Computed values

Formula	Case	Method	Remark	Result
gaseous GeCl3(OtBu)	name: (tert-butoxy)trichlorogermane	B2GP-PLYP-D3(BJ)//ωB97X-D3(BJ)	not checked against measurements	vertical ionization energy 10.69 eV; vertical electron affinity 0.08 eV; adiabatic electron affinity 1.48 eV; anion vertical detachment energy 3.22 eV
gaseous Ti(OH)3	name: trihydroxotitanium	CCSD(T)//ωB97X-D3(BJ)	not checked against measurements	vertical ionization energy 7.61 eV; adiabatic ionization energy 7.37 eV; adiabatic electron affinity 0.30 eV; anion vertical detachment energy 1.06 eV
gaseous Hf(NH2)4	name: tetraamidohafnium	r²SCAN-D4//ωB97X-D3(BJ)	not checked against measurements	vertical ionization energy 8.16 eV; adiabatic ionization energy 7.88 eV
gaseous Ru(CO)2(PMe3)	name: dicarbonyl(trimethylphosphine)ruthenium	r²SCAN-D4//ωB97X-D3(BJ)	not checked against measurements	vertical ionization energy 6.47 eV; adiabatic ionization energy 6.35 eV; vertical electron affinity 0.85 eV; adiabatic electron affinity 1.27 eV; anion vertical detachment energy 1.40 eV
gaseous OsF	name: osmium monofluoride	r²SCAN-D4//ωB97X-D3(BJ)	not checked against measurements; includes a large, rough spin-orbit shift	vertical ionization energy 8.99 eV; adiabatic ionization energy 8.97 eV; vertical electron affinity 1.41 eV; adiabatic electron affinity 1.61 eV
gaseous GeCl3(O2CH)	name: trichloro(formato)germane	ωB97M-V//ωB97X-D3(BJ)	not checked against measurements	vertical ionization energy 11.30 eV; adiabatic ionization energy 10.46 eV; vertical electron affinity 0.32 eV; adiabatic electron affinity 1.95 eV; anion vertical detachment energy 3.72 eV
gaseous PdCl2	name: palladium dichloride	CCSD(T)//ωB97X-D3(BJ)	not checked against measurements	vertical ionization energy 10.60 eV; adiabatic ionization energy 10.57 eV; vertical electron affinity 4.04 eV; adiabatic electron affinity 4.17 eV; anion vertical detachment energy 4.45 eV
gaseous [InH3]2	name: indium trihydride dimer	r²SCAN-D4//ωB97X-D3(BJ)	not checked against measurements	vertical ionization energy 9.97 eV; adiabatic ionization energy (the cation is in loosely held pieces) 7.79 eV; adiabatic electron affinity (the anion is rearranged) 1.03 eV; anion vertical detachment energy (the anion is rearranged) 3.11 eV
gaseous GeCl3(NMe2)	name: trichloro(dimethylamino)germane	PBE0-D3(BJ)//ωB97X-D3(BJ)	not checked against measurements	vertical ionization energy 9.02 eV; adiabatic ionization energy 8.32 eV; adiabatic electron affinity 1.43 eV; anion vertical detachment energy 3.03 eV
gaseous MgHEt	name: ethylhydridomagnesium	B2GP-PLYP-D3(BJ)//ωB97X-D3(BJ)	not checked against measurements	vertical ionization energy 8.56 eV; adiabatic ionization energy 7.94 eV
gaseous CH2FO	name: fluoromethoxy radical	r²SCAN-D4//ωB97X-D3(BJ)	not checked against measurements	vertical ionization energy 12.00 eV; adiabatic ionization energy (the cation is rearranged) 7.40 eV; vertical electron affinity 1.94 eV; anion vertical detachment energy 2.75 eV
gaseous RuO2F2	name: difluorodioxoruthenium	PBE0-D3(BJ)//ωB97X-D3(BJ)	not checked against measurements	vertical ionization energy 11.18 eV; adiabatic ionization energy 10.86 eV; vertical electron affinity 2.91 eV; adiabatic electron affinity 3.43 eV; anion vertical detachment energy 3.71 eV
gaseous GaFBr	name: bromofluorogallium	PBE0-D3(BJ)//ωB97X-D3(BJ)	not checked against measurements	vertical ionization energy 9.55 eV; adiabatic ionization energy 8.47 eV; vertical electron affinity 2.38 eV; adiabatic electron affinity 2.94 eV; anion vertical detachment energy 3.42 eV
gaseous PF3	name: phosphorus trifluoride	B2GP-PLYP-D3(BJ)//ωB97X-D3(BJ)	-	vertical ionization energy 12.14 eV
gaseous HfCl3(NMe2)	name: trichloro(dimethylamido)hafnium	r²SCAN-D4//ωB97X-D3(BJ)	not checked against measurements	vertical ionization energy 8.84 eV; adiabatic ionization energy 8.34 eV; adiabatic electron affinity 0.62 eV; anion vertical detachment energy 1.68 eV
gaseous ReO3Br	name: bromotrioxorhenium	B2GP-PLYP-D3(BJ)//ωB97X-D3(BJ)	not checked against measurements; spin-contaminated	vertical ionization energy 12.15 eV
gaseous MoOF3	name: trifluorooxomolybdenum	B2GP-PLYP-D3(BJ)//ωB97X-D3(BJ)	not checked against measurements	vertical ionization energy 9.46 eV; adiabatic ionization energy 8.94 eV; vertical electron affinity 1.26 eV; adiabatic electron affinity 2.20 eV; anion vertical detachment energy 2.89 eV
gaseous SiHCl2Br	name: bromodichlorosilane	CCSD(T)//ωB97X-D3(BJ)	-	vertical ionization energy 11.30 eV; adiabatic ionization energy 10.85 eV
gaseous Zn(OtBu)	name: (tert-butoxo)zinc	PBE0-D3(BJ)//ωB97X-D3(BJ)	not checked against measurements	vertical ionization energy 8.11 eV; vertical electron affinity 1.39 eV; adiabatic electron affinity 1.61 eV; anion vertical detachment energy 1.82 eV
gaseous CoCl2(NMe3)	name: dichloro(trimethylamine)cobalt	ωB97M-V//ωB97X-D3(BJ)	not checked against measurements	vertical ionization energy 9.34 eV; vertical electron affinity 1.23 eV; adiabatic electron affinity 1.45 eV; anion vertical detachment energy 1.76 eV
gaseous Co(NH2)	name: amidocobalt	B2GP-PLYP-D3(BJ)//ωB97X-D3(BJ)	not checked against measurements	vertical ionization energy 7.28 eV; adiabatic ionization energy 7.12 eV; vertical electron affinity 0.97 eV; adiabatic electron affinity 1.04 eV; anion vertical detachment energy 1.05 eV
gaseous PMe2(iPr)	name: isopropyldimethylphosphine	ωB97M-V//ωB97X-D3(BJ)	-	vertical ionization energy 8.35 eV
gaseous Pb(OH)2	name: dihydroxolead	ωB97M-V//ωB97X-D3(BJ)	not checked against measurements	vertical ionization energy 10.01 eV; adiabatic ionization energy 9.51 eV; vertical electron affinity 0.47 eV; adiabatic electron affinity 0.73 eV; anion vertical detachment energy 1.01 eV
gaseous SiMe(OEt)3	name: triethoxy(methyl)silane	r²SCAN-D4//ωB97X-D3(BJ)	not checked against measurements	vertical ionization energy 9.00 eV; adiabatic ionization energy 8.76 eV
gaseous Si(iBu)F2	name: difluoro(isobutyl)silicon	r²SCAN-D4//ωB97X-D3(BJ)	not checked against measurements	vertical ionization energy 8.41 eV; adiabatic ionization energy 7.09 eV; vertical electron affinity 0.75 eV; anion vertical detachment energy 2.02 eV
gaseous TiCl2(NEt2)	name: dichloro(diethylamido)titanium	PBE0-D3(BJ)//ωB97X-D3(BJ)	not checked against measurements	vertical ionization energy 7.63 eV; adiabatic ionization energy (the cation is rearranged) 7.22 eV; vertical electron affinity 0.77 eV; adiabatic electron affinity 1.24 eV; anion vertical detachment energy 1.70 eV
gaseous SF5Cl	name: chloropentafluorosulfur	ωB97M-V//ωB97X-D3(BJ)	not checked against measurements	vertical ionization energy 12.73 eV; vertical electron affinity 0.74 eV; anion vertical detachment energy 4.38 eV
gaseous WCl2Br2	name: dibromodichlorotungsten	r²SCAN-D4//ωB97X-D3(BJ)	not checked against measurements	vertical ionization energy 7.97 eV; adiabatic ionization energy 7.79 eV; vertical electron affinity 1.50 eV; adiabatic electron affinity 2.03 eV; anion vertical detachment energy 2.58 eV
gaseous LuH3	name: lutetium trihydride	PBE0-D3(BJ)//ωB97X-D3(BJ)	not checked against measurements	vertical ionization energy 9.37 eV; adiabatic ionization energy (the cation is rearranged) 7.51 eV; vertical electron affinity 0.54 eV; adiabatic electron affinity 0.90 eV; anion vertical detachment energy 1.01 eV
gaseous SiH3Br	name: bromosilane	ωB97M-V//ωB97X-D3(BJ)	-	vertical ionization energy 10.78 eV; adiabatic ionization energy 10.47 eV
gaseous PtHMe3	name: hydridotrimethylplatinum	r²SCAN-D4//ωB97X-D3(BJ)	not checked against measurements	vertical ionization energy 8.14 eV; adiabatic ionization energy 7.49 eV; vertical electron affinity 0.47 eV; adiabatic electron affinity 1.50 eV; anion vertical detachment energy 2.41 eV
gaseous SiF3(OCH2CF3)	name: trifluoro(2,2,2-trifluoroethoxy)silane	B2GP-PLYP-D3(BJ)//ωB97X-D3(BJ)	not checked against measurements	vertical ionization energy 12.75 eV; adiabatic ionization energy 11.40 eV